DFT results

Within DFT-LDA, orthorhombic HfTiSi2 (No. 65) is found to have a density of electronic states g(E) within roughly 0.2 eV on either side of the Fermi level of 0.528 states/eV per atom. Si4GeSn3 (Cmm2) was studied in vdW-DF-C09, where its density of electronic states g(E) within roughly 0.2 eV on either side of the Fermi level equals 0.033 states/eV per atom. rhombohedral PbRuSb2 (No. 160) (under 4 GPa) was studied in rSCAN, where its density of electronic states g(E) within roughly 0.2 eV on either side of the Fermi level equals 0.672 states/eV per atom and its average Fermi velocity equals 4.903 10⁵ m/s. Within GGA-PBEsol, trigonal Ta2ZrMoC2 (No. 156) is found to have a density of electronic states g(E) within roughly 0.2 eV on either side of the Fermi level of 0.570 states/eV per atom. rhombohedral HfNb3N4 (No. 166) was studied in SCAN, where its density of electronic states g(E) within roughly 0.2 eV on either side of the Fermi level equals 0.415 states/eV per atom. Within GGA-PBEsol, rhombohedral NbMo (No. 166) is found to have a density of electronic states g(E) within roughly 0.2 eV on either side of the Fermi level of 0.854 states/eV per atom, an average Fermi velocity of 5.935 10⁵ m/s and an energy relative to the Cmm2 phase of 336.7 meV/atom. Within GGA-PBE, orthorhombic TaCoAl (No. 65) is found to have a density of electronic states g(E) within roughly 0.2 eV on either side of the Fermi level of 0.783 states/eV per atom. hexagonal ThPtPb (No. 189) was studied in r²SCAN+rVV10, where its density of electronic states g(E) within roughly 0.2 eV on either side of the Fermi level equals 0.534 states/eV per atom.